Computed values

Compound & Symmetry & Functional & Calculated band gap [eV] \\
\hline
CsMn$_2$SbCl$_8$ & #155 & DFT-HSE06 & 3.7 \\